Simulation summary

rev-vdW-DF2 gives NH₃* → NH₂* + H* on Mo(321) precovered with 10.8 F/nm² (surface cell area 1.11 nm²) a N-H distance in the transition state (breaking bond) of 1.38 Å, a magnitude of the transition state's imaginary frequency (rigid slab) of 1174 cm-1, a net Bader charge on the adsorbate in the transition state of -0.29 e and a zero-point correction to the forward barrier of -0.17 eV.
rev-vdW-DF2 gives the reaction NH3* → NH2* + H* on Ru(0001) precovered with 3.9 C2H5 per nm² (1.02 nm² cell) a N-H distance in the transition state (breaking bond) of 1.55 Å, a magnitude of the transition state's imaginary frequency (rigid slab) of 1089 cm-1, a net Bader charge on the adsorbate in the transition state of -0.28 e and a zero-point correction to the forward barrier of -0.26 eV.